Computed values

Mg2ZrSn (P4/mmm) by r²SCAN → Zr 4d PDOS per atom integrated over occupied states 3.7, EF-referenced center of mass of the occupied Zr 4d partial DOS -1.81 eV, Sn 5s PDOS per atom integrated over occupied states 1.5, EF-referenced center of mass of the occupied Sn 5s partial DOS -8.22 eV, Sn 5p PDOS per atom integrated over occupied states 3.6, EF-referenced center of mass of the occupied Sn 5p partial DOS -3.18 eV